Crystal; Space group; Case; Method; Remark; Result
KNa3O2; Imma; -; DFT-HSE06; -; formation energy -1.09 eV per atom
Hf4NbCN4; Cm; neutral Nb_Hf center (site 4 of 4), 30-atom cell; DFT-r2SCAN; -; "mean outward shift of the defect site's first shell of neighbours 0.048 Å; largest shift of a host atom 0.070 Å"
Pb3S2Se; P21/m; -; MS2; doubtful: it includes the strain energy of another functional's geometry; formation energy -0.52 eV per atom
niobium disulphide; Cm; -; r2SCAN+rVV10; -; density of states within about 0.4 eV of the Fermi level 0.696 states/eV per atom